Simulation summary

We ran DFT-r2SCAN on self-trapped holes (a peroxide at charge +2) in amorphous InGaZnO4 of low density (5.53 g/cm³) (remark: a learned potential made the glass; not checked against measurements, and a related check on crystals missed) and found that its s.d. of the (+2/0) transition energy level across sites at the valence band maximum (VBM) is 0.24 eV and its standard deviation σ of the height of the (+2/0) defect transition level above the valence band edge, over sites at the VB top is 0.24 eV.